- Mg/Ta co-doped orthorhombic Pbcn Hf<sub>0.5</sub>Zr<sub>0.5</sub>O<sub>2</sub> with 3.12% Mg and 6.25% Ta on the cation sites, zero stress, one Zr<sub>15</sub>Hf<sub>14</sub>Ta<sub>2</sub>MgO<sub>64</sub> special quasirandom structure (SQS): r²SCAN+rVV10 average effective coordination number of Ta 5.8, mean Ta bond length 1.986 Å, average effective coordination number of Hf 5.8, mean Hf bond length 2.078 Å, average effective coordination number of Zr 5.7, mean Zr bond length 2.093 Å
- (Sr, Ta)-codoped t-Hf<sub>0.5</sub>Zr<sub>0.5</sub>O<sub>2</sub> (P42/nmc) with dopants on 3.12% and 6.25% of cation sites, respectively, zero stress, one Zr<sub>15</sub>Hf<sub>14</sub>Ta<sub>2</sub>SrO<sub>64</sub> special quasirandom structure (SQS): r²SCAN+rVV10 (remark: the tetragonal cell is distorted, and is tetragonal only on average) average effective coordination number of Ta 5.5, mean Ta bond length 1.974 Å, average effective coordination number of Hf 6.7, mean Hf bond length 2.135 Å, average effective coordination number of Zr 6.9, mean Zr bond length 2.158 Å